Calculated properties

formula & case & method & remark & result \\
\hline
hydroxyl-terminated α-Al$_{2}$O$_{3}$(0001) at a bridging OH coverage of 15.3 nm⁻² & C atom (in a molecule with no bond to the surface; bonded to 3 H and N; one of 4 alike) of intact adsorbed W(NtBu)2(NMe2)2, surface coverage 0.73 nm⁻² & r²SCAN ΔSCF on r²SCAN+rVV10 geometries & its lab check passed, but had no case like this & core-level C 1s binding energy (from the vacuum level of the adsorbate-free surface, calibrated to one measured line) 289.98 eV \\
clean Co(0001) & C atom (in C2H5Zn; bonded to 3 H and C) of the adsorbed product of the step ZnEt2 → ZnEt* + Et*, surface coverage 1.19 nm⁻² & RPBE ΔSCF on r²SCAN+rVV10 geometries & its lab check passed, but had no case like this; the product may have lower forms; the hole is probably overscreened in this small cell; a charge-transfer final state, so the main line may lie higher & core-level C 1s binding energy (from the Fermi level, calibrated to one measured line) 284.58 eV \\
H/Si(100)-(2×1) (1 ML, one H per dimer atom) & C atom (in C5HCuF6O2; bonded to O and 2 C; one of 2 alike) of the adsorbed product of the step Si-H* + Cu(hfac)2 → Si-Cu(hfac)* + Hhfac, surface coverage 0.85 nm⁻² & PBEsol ΔSCF on r²SCAN+rVV10 geometries & its lab check passed, but had no case like this; the product may have lower forms; less sure, as electrons probably drifted into a level that the hole pulls down & core-level C 1s binding energy (from the vacuum level of the adsorbate-free surface, calibrated to one measured line) 291.67 eV \\
pristine ($\bar{1}$11) facet of m-ZrO$_{2}$ & C atom (bonded to 3 H and C) of intact adsorbed EtCOOH, surface coverage 0.75 nm⁻² & PBEsol ΔSCF on r²SCAN+rVV10 geometries & its lab check passed, but had no case like this; at best metastable, as a reacted form is lower; a bond of the surface opens & core-level C 1s binding energy (from the vacuum level of the adsorbate-free surface, calibrated to one measured line) 289.76 eV \\
hydroxylated (001) surface of anatase TiO$_{2}$ with 4.7 terminal OH groups per nm² & C atom (bonded to 2 H and 2 C; one of 4 alike) of intact adsorbed HexSH, surface coverage 0.78 nm⁻² & HSE06 ΔSCF on r²SCAN+rVV10 geometries & its lab check passed, but had no case like this; the real surface's full reconstruction is left out & core-level C 1s binding energy (from the vacuum level of the adsorbate-free surface, calibrated to one measured line) 289.88 eV \\
clean Mo(110) & C atom (bonded to H and 2 C, and to Mo of the surface; C-C 1.43 to 1.47 Å, C-surface Mo 2.49 Å; one of 3 alike) of intact adsorbed SiPh(OMe)3, surface coverage 0.65 nm⁻² & r²SCAN ΔSCF on r²SCAN+rVV10 geometries & its lab check passed, but had no case like this & core-level C 1s binding energy (from the Fermi level, calibrated to one measured line) 284.68 eV \\
bare Cu$_{2}$O (111) substrate & C atom (in C4H10Al; bonded to 3 H and C, and to Cu of the surface; one of 2 alike) of reacted AlEt3 (split into C4H10Al (on Cu and O) and C2H5O (with O from the slab, with no bond to the surface)), surface coverage 0.81 nm⁻² & HSE06 ΔSCF on r²SCAN+rVV10 geometries & its lab check passed, but had no case like this; another termination may be more stable; the surface is metastable, as it has a lower form; other products may be lower & core-level C 1s binding energy (from the vacuum level of the adsorbate-free surface, calibrated to one measured line) 290.51 eV \\
β-Si3N4(0001) with 6.0 NH2 and 6.0 NH per nm² & C atom (in a molecule with no bond to the surface; bonded to H, C and 2 Co) of intact adsorbed dicobalt hexacarbonyl tert-butylacetylene, coverage 0.67 per nm² & r²SCAN ΔSCF on r²SCAN+rVV10 geometries & its lab check passed, but had no case like this; less sure, as electrons probably drifted into a level that the hole pulls down & core-level C 1s binding energy (from the vacuum level of the adsorbate-free surface, calibrated to one measured line) 289.04 eV \\
(2×1)-reconstructed Si$_{0.5}$Ge$_{0.5}$(100) with each dimer atom capped by a single H & C atom (in C4H10AlO; bonded to 3 H and Al) of the adsorbed product of the step Si-H* + AlMe2(OiPr) → Si-AlMe(OiPr)* + CH4, surface coverage 0.82 nm⁻² & r²SCAN ΔSCF on r²SCAN+rVV10 geometries & its lab check passed, but had no case like this; one random arrangement of the alloy; the product may have lower forms & core-level C 1s binding energy (from the vacuum level of the adsorbate-free surface, calibrated to one measured line) 288.31 eV \\
wurtzite (B4) ZnO with a bare (10$\bar{1}$0) surface & C atom (in C9H21O3Ti; bonded to 3 H and C; C-C 1.52 Å; one of 2 alike) of the adsorbed product of the step Ti(OiPr)4 → Ti(OiPr)3* + OiPr*, surface coverage 0.75 nm⁻² & r²SCAN ΔSCF on r²SCAN+rVV10 geometries & its lab check passed, but had no case like this; the product may have lower forms & core-level C 1s binding energy (from the vacuum level of the adsorbate-free surface, calibrated to one measured line) 290.78 eV \\
clean W(110) & C atom (bonded to 3 H and Ga) of intact adsorbed GaMe3, surface coverage 0.88 nm⁻² & r²SCAN ΔSCF on r²SCAN+rVV10 geometries & its lab check passed, but had no case like this; at best metastable, as a reacted form is lower & core-level C 1s binding energy (from the Fermi level, calibrated to one measured line) 283.30 eV \\
bare TiN(100) & C atom (in CH3; bonded to 3 H, and to Ti of the surface) of the adsorbed product of the step AlMe2Cl → AlMeCl* + Me*, coverage 0.86 per nm² & r²SCAN ΔSCF on r²SCAN+rVV10 geometries & its lab check passed, but had no case like this; the program warned about the relaxation's electronic state; the product may have lower forms & core-level C 1s binding energy (from the Fermi level, calibrated to one measured line) 282.93 eV \\
clean Ir(111) & C atom (in C2H5Ga; bonded to 3 H and C) of reacted GaEt3 (split into C2H5Ga (on Ir) and 2 × C2H5 (on Ir)), surface coverage 0.98 nm⁻² & RPBE ΔSCF on r²SCAN+rVV10 geometries & its lab check passed, but had no case like this; other products may be lower; a charge-transfer final state, so the main line may lie higher & core-level C 1s binding energy (from the Fermi level, calibrated to one measured line) 284.55 eV \\
clean Al(111) & C atom (bonded to F and 2 C; one of 2 alike) of intact adsorbed hexafluorobutadiene, surface coverage 0.91 nm⁻² & r²SCAN ΔSCF on r²SCAN+rVV10 geometries & its lab check passed, but had no case like this; at best metastable, as a reacted form is lower & core-level C 1s binding energy (from the Fermi level, calibrated to one measured line) 286.28 eV \\
pristine (001) facet of m-HfO$_{2}$ & C atom (bonded to 3 H and Al; one of 2 alike) of intact adsorbed AlMe2Cl, surface coverage 0.95 nm⁻² & r²SCAN ΔSCF on r²SCAN+rVV10 geometries & its lab check passed, but had no case like this; the surface is metastable, as it has a lower form; a bond of the surface opens & core-level C 1s binding energy (from the vacuum level of the adsorbate-free surface, calibrated to one measured line) 288.34 eV \\
bare InAs(110) & C atom (in C2H5; bonded to 3 H and C) of the adsorbed product of the step ZnEt2 → ZnEt* + Et*, coverage 0.64 per nm² & PBEsol ΔSCF on r²SCAN+rVV10 geometries & its lab check passed, but had no case like this; the product may have lower forms & core-level C 1s binding energy (from the vacuum level of the adsorbate-free surface, calibrated to one measured line) 289.06 eV \\